First-principles data

| Compound | Symmetry | Case | Functional | Remark | Result |
|---|---|---|---|---|---|
| quartz (SiO2) | #154 | (C_Si–O_i) defect complex, charge 0, atom: O with 1 C at 1.41 Å and 1 O at 1.46 Å, part of the defect | HSE06 ΔSCF on r2SCAN geometries | such values missed their lab check | O 1s binding energy shift with respect to the pristine bulk 1.71 eV |
| reduced-density amorphous InGaZnO4 (ρ = 5.24 g cm⁻³) | - | O atom (bonded to 1 Ga and 3 Zn; 2.77 Å from the defect) at an O vacancy holding one H (charge +1; as H on metal; the missing O was bonded to 1 In, 1 Ga and 1 Zn; nearest metals Ga at 1.5 Å, Zn at 2.4 Å, In at 3.3 Å, Zn at 3.4 Å and Zn at 3.4 Å) | HSE06 on r2SCAN geometries | such values missed their lab check; a learned potential made the glass | ¹⁷O QCC (C_Q) -1.57 MHz |
| orthorhombic Pca2₁ HfO2 | - | +3% biaxially strained (111) film, homogeneous polarization reversal by polar/spacer layer interchange | r2SCAN+rVV10 | - | volume per cation at the transition state 35.44 Å^3; theoretical electronic band gap (at the transition state) 5.5 eV |